First-principles data

compound, space group, system, theory, volume [Å³ per atom]
Al4NPAs2, "Cm, #8", +3% biaxial strain in the (001) plane, GFN1-xTB (tight binding), 19.5